Calculated properties

rhombohedral ZnAlAsS (R3m, #160) was studied in HSE06 hybrid DFT, where its net spin moment equals 0.00 μB per atom.
Within r2SCAN meta-GGA, trigonal HgAs2O6 (P-31m, #162) is found to have a net spin moment of 0.00 μB per atom.
Within r2SCAN+rVV10, monoclinic cadmium metagermanate (C2/c, #15) is found to have a net spin moment of 0.00 μB per atom.
monoclinic Sc2WC2 (C2/c, #15) was studied in r2SCAN meta-GGA, where its net spin moment equals 0.00 μB per atom.